DFT results

crystal; system; method; remark; result
In-Ga-Zn oxide (amorphous, 1:1:2 metal atomic ratio); O atom (neighbours Ga at 1.88 Å (which has 4 O), Zn at 1.94 Å (4 O), Zn at 2.03 Å (5 O), In at 2.26 Å (5 O)), quenched, defect-free, sample ID 6, 1 eV broadening applied, energy calibrant: measured ZnO peak; LAK with a full core hole on r2SCAN geometries; "not checked against measurements; a learned potential made the glass"; "O K-edge XANES peak height (absolute cross section, peak 1 of 4) 1.02 Mb; O K-edge absorption cross section at the 2nd of 4 peaks 0.86 Mb; O K-edge XANES peak cross-section (peak 3 of 4) 0.85 Mb; O K-edge XAS peak cross-section (peak 4 of 4) 0.58 Mb"
amorphous In-Zn mixed oxide with a molar In-to-Zn ratio of 1:2; O atom (neighbours Zn at 2.02 Å (which has 4 O), Zn at 2.04 Å (4 O), In at 2.09 Å (5 O), In at 2.16 Å (6 O)), quenched, defect-free, sample ID 1, 1 eV broadening applied, energy calibrant: measured ZnO peak; r2SCAN with a full core hole; "not checked against measurements; a learned potential made the glass"; "O K-edge XANES peak height (absolute cross section, peak 1 of 3) 1.22 Mb; O K-edge absorption cross section at the 2nd of 3 peaks 0.92 Mb; O K-edge XANES peak cross-section (peak 3 of 3) 0.40 Mb"